Calculated properties

We ran DFT-PBEsol on a slab model of the (110) surface of MnCoAl2 (slab thickness of about 8 Å) and found that its net magnetic moment is 0.68 μB/atom.

We ran DFT-PBEsol on the (100) surface of Cu2Sb-type MnAlGe [P4/nmm] (5.8 Å film) and found that its net magnetic moment is 0.75 μB/atom.